First-principles data

Task: estimate the TASK on r2SCAN+rVV10 geometries result for the Ru/o-Hf0.5Zr0.5O2/Ru stack in short circuit ((111)-oriented Pca2_1 film, (0001)-oriented metal) (6 cation layers thick, ordered cation sublattice, hcp Ru matched to the film's in-plane cell, single-domain model with abrupt interfaces, polarization taken relative to cubic fluorite, Mo-substituted first electrode plane at the top interface, polarization pointing toward that interface) (remark: not checked against measurements).
Answer: shift of the electron Schottky barrier at the upper interface relative to the unmodified interface -0.83 eV

Task: estimate the TASK on r2SCAN+rVV10 geometries result for the short-circuited TiN(111)/Pca2_1-Hf0.5Zr0.5O2(001)/TiN(111) heterostructure with each electrode terminated by its Ti plane (8-cation-plane film, ordered alloy, TiN (rock salt) strained in-plane to the film, abrupt interfaces, single domain, P referenced to cubic fluorite, Al replacing the metal in the electrode's interfacial plane at the top interface, P pointing toward the top interface) (remark: not checked against measurements; electrons in the film probably pin an interface's barrier; the film became distorted at an interface; the reference film became distorted at an interface).
Answer: shift of the electron Schottky barrier at the upper interface relative to the unmodified interface -0.13 eV